Simulation summary

When the reaction O-H* + Ni(dmap)2 → O-Ni(dmap)* + Hdmap (Ni(dmap)2 = bis(1-dimethylamino-2-propoxo)nickel) on methylated amorphous SiO2 (a model of SiOCH), with 2.8 Si-CH3 and 1.4 OH per nm² (1.45 nm² cell, gas at 10 Pa) is calculated with transition-state theory on ωB97M-V//r²SCAN+rVV10 (remark: r2SCAN+rVV10 missed its lab check on sticking probabilities; a lower path may exist; a spin crossing wasn't calculated; one patch of a glass that a learned potential made; the slab may have a lower form), the Arrhenius activation energy E_a with the adsorbed state as initial state, T = 250 °C is 0.25 eV, the log10 of the rate constant from the adsorbed state in s⁻¹ at 250 °C is 11.6, the log10 of the rate constant of the reverse reaction in s⁻¹ at 250 °C is 9.9 and the lg of the reactive collision probability at the surface at 250 °C is 0.0.
When the reaction Ru(EtCp)2 → C14H17Ru* + H* (by C-H scission; Ru(EtCp)2 = bis(ethylcyclopentadienyl)ruthenium) on bare Cu(110) surface (surface cell area 1.08 nm², p = 10 Pa) is calculated with transition-state theory on r²SCAN+rVV10 (remark: this method missed its lab check on sticking probabilities; crowded by its periodic images), the Arrhenius activation energy E_a with the adsorbed state as initial state, T = 250 °C is 0.73 eV, the log₁₀ of the Arrhenius prefactor for the surface reaction starting from the adsorbed state, in s⁻¹, at 250 °C is 12.5 and the log10 of the rate constant from the adsorbed state in s⁻¹ at 250 °C is 5.4.
We ran transition-state theory on rev-vdW-DF2//r²SCAN+rVV10 on the reaction HfCp2Me2 → C12H15Hf* + H* (by C-H scission; HfCp2Me2 = bis(cyclopentadienyl)dimethylhafnium) at a full inhibitor layer of trimethoxy(propyl)silane (bound by Si(nPr)(OMe)3 → SiC6H15O3* + ½ H2; 1.9 per nm²) on bare Ru(0001) surface (surface cell area 1.57 nm², p = 10 Pa) (remark: not checked against measurements; an unconfirmed saddle; the inhibitors move aside, over an unknown barrier; with estimated vibrations) and found that its Arrhenius activation energy E_a with the adsorbed state as initial state, T = 250 °C is 1.15 eV, its log10 of the rate constant from the adsorbed state in s⁻¹ at 250 °C is -0.5, its log10 of the rate constant of the reverse reaction in s⁻¹ at 250 °C is 4.7 and its lg of the reactive collision probability at the surface at 250 °C is -13.9.
We ran transition-state theory on optB88-vdW//r²SCAN+rVV10 on the reaction Al(iBu)3 → Al(iBu)2* + iBu* (Al(iBu)3 = triisobutylaluminium) at a full inhibitor layer of (dimethylamino)trimethylsilane (bound by SiMe3(NMe2) → SiC5H14N* + ½ H2; 2.0 per nm²), less one molecule per cell, on bare W(110) surface (surface cell area 1.48 nm², p = 10 Pa) (remark: not checked against measurements; from a constrained structure, not a true saddle; with estimated vibrations) and found that its Arrhenius activation energy E_a with the adsorbed state as initial state, T = 250 °C is 0.12 eV, its log10 of the rate constant from the adsorbed state in s⁻¹ at 250 °C is 11.9, its log10 of the rate constant of the reverse reaction in s⁻¹ at 250 °C is 11.6 and its log10 of the one-way (forward) rate per site in s⁻¹ at 250 °C, with no reverse reaction is 4.2.
We ran transition-state theory on rev-vdW-DF2//r²SCAN+rVV10 on the reaction O-H* + InCp → O-In* + CpH (InCp = (cyclopentadienyl)indium) at a full inhibitor layer of (dimethylamino)trimethylsilane (bound by SiMe3(NMe2) + H* → SiC3H9* + C2H7N; 2.5 per nm²), less one molecule per cell, on amorphous HfO2 with 6.7×10¹⁴ OH/cm² (surface cell area 1.19 nm², p = 10 Pa) (remark: not checked against measurements; one patch of a glass that a learned potential made; with estimated vibrations) and found that its Arrhenius activation energy E_a with the adsorbed state as initial state, T = 250 °C is 0.60 eV, its log10 of the rate constant from the adsorbed state in s⁻¹ at 250 °C is 6.8, its log10 of the rate constant of the reverse reaction in s⁻¹ at 250 °C is 8.2 and its lg of the reactive collision probability at the surface at 250 °C is -4.5.
We ran transition-state theory on rev-vdW-DF2//r²SCAN+rVV10 on the reaction C4H7O2* + H2 → nPrCOOH + H* at a full inhibitor layer of butanoic acid (bound by nPrCOOH → C4H7O2* + ½ H2; 5.6 per nm²) on TiN (100), bare (surface cell area 1.78 nm², p = 10 Pa) (remark: r2SCAN+rVV10 missed its lab check on layers' densities and losses; other bonds change too) and found that its Arrhenius activation energy E_a with the adsorbed state as initial state, T = 250 °C is 2.52 eV, its log10 of the rate constant from the adsorbed state in s⁻¹ at 250 °C is -14.2, its log10 of the rate constant of the reverse reaction in s⁻¹ at 250 °C is 4.2, its Arrhenius activation energy for product desorption into the gas phase at 250 °C is 1.17 eV, its log10 k_des (k_des in s⁻¹) for the gaseous product at 250 °C is 8.1 and its lg of the reactive collision probability at the surface at 250 °C is -26.6.
When the reaction HfCl4 → HfCl3* + Cl* on bare tetragonal W2N(001), β-Mo2N-type (surface cell area 1.46 nm², p = 10 Pa) is calculated with transition-state theory on rev-vdW-DF2//r²SCAN+rVV10 (remark: this method missed its lab check on sticking probabilities; its electronic state is in doubt; the slab has a lower form), the Arrhenius activation energy E_a with the adsorbed state as initial state, T = 250 °C is 0.83 eV, the log10 of the rate constant from the adsorbed state in s⁻¹ at 250 °C is 5.2 and the log10 of the one-way (forward) rate per site in s⁻¹ at 250 °C, with no reverse reaction is 4.1.